Formula; Space group; System; Theory; Result
AlSc4N5; R-3m; -; PET-OMAD-S (machine-learned potential); bulk modulus 209 GPa
SnMn2NiO6; R3; ε_biax = -1.5% in the (0001) plane; DFT-PBE; net magnetic moment 0.6 μB/atom
zinc-blende AlP; F-43m; +0.8% biaxial strain in the (001) plane; PET-OMat-S (machine-learned potential); lowest optical phonon at the zone centre (negative if imaginary) 422.4 cm⁻¹
W3Ti2HfN6; P3m1; ε_biax = -2% in the (0001) plane; DFT-r2SCAN; strain normal to the (0001) plane 1.121 %